Computed values

DyCo2Ge2 (I4/mmm) was studied in r2SCAN, where its unscreened Drude plasma energy equals 3.57 eV, its energy of the lowest plasmon mode equals 17.91 eV, its solar absorptance αs (opaque) equals 48 %, its visible light transmittance of a 10 nm film equals 35 % and its mean imaginary dielectric constant ε₂ due to interband transitions at wavelengths of 800 to 2500 nm equals 25.